Simulation summary

We ran r2SCAN with a full core hole on an O atom (neighbours Ga at 1.85 Å (which has 4 O), In at 2.11 Å (5 O), In at 2.12 Å (6 O)) in amorphous InGaZnO4 of low density (4.75 g/cm³) (defect-free, quenched sample 8, 1 eV broadening, energy scale calibrated to ZnO's measured peak) (remark: such values missed their lab check; a learned potential made the glass) and found that its O K-edge absorption onset at a cross section of 0.25 Mb is 531.73 eV, its spectral centroid Ec of the oxygen K-edge absorption in the range 528 to 548 eV is 538.47 eV, its O K-edge XAS peak position (1st of 3 peaks) is 533.6 eV, its O K-edge photoabsorption peak location (no. 2 of 3) is 536.1 eV and its O K-edge photoabsorption peak location (no. 3 of 3) is 542.0 eV.